DFT results

Within Boltzmann equation in r2SCAN+U, Hg2Ni3O8Te (space group No. 13) (remark: without scattering by spins) is found to have a lattice thermal conductivity anisotropy κ_max/κ_min at 300 K (r2SCAN+U, BTE) of 1.87, a lowest directional κL at 300 K (r2SCAN+U, phonon BTE) of 7.84 W/m·K and a κl,avg (300 K, phonon BTE, r2SCAN+U) of 10.65 W/m·K.

OTa4 (space group No. 12) was studied in DFT (PBEsol), where its formation energy per atom equals -0.75 eV atom⁻¹.

Within DFT (r2SCAN), Ge3Ir2Te3 (space group No. 148) is found to have a shear elastic modulus of 70 GPa and a Young's modulus E of 172 GPa.

Bi2MoTe2(0001) surface (space group No. 166) was studied in r2SCAN+rVV10, where its E_surf equals 0.29 J/m².

Within r2SCAN+rVV10, As2SnZn(2 0 1) surface (space group No. 112) (remark: perhaps lowered by a distortion) is found to have an E_surf of 0.92 J/m².

Within DFT (r2SCAN), NaS3Y2 (space group No. 194) is found to have a magnetic moment per atom of 0.00 μB per atom.

Co4Sb9Sn3Y (space group No. 146) was studied in r2SCAN+rVV10, where its formation energy per atom equals -0.22 eV atom⁻¹.

Be2GeSiN4 (space group I-42m) was studied in DFT (r2SCAN), where its formation energy per atom equals -1.08 eV atom⁻¹.

Within r2SCAN+rVV10, Be5F12LiNO(0 1 0) surface (space group No. 8) (remark: perhaps lowered by a distortion) is found to have an E_surf of 0.34 J/m².

Nb4As3N (space group P63/mmc) was studied in DFT (r2SCAN), where its formation energy per atom equals -0.84 eV atom⁻¹.

O4Sb2Zn (space group No. 135) was studied in hybrid DFT (HSE06), where its formation energy per atom equals -1.35 eV atom⁻¹.

pyrite-type MgSe2 (space group Pa-3) was studied in DFT (r2SCAN), where its magnetic moment per atom equals 0.00 μB per atom.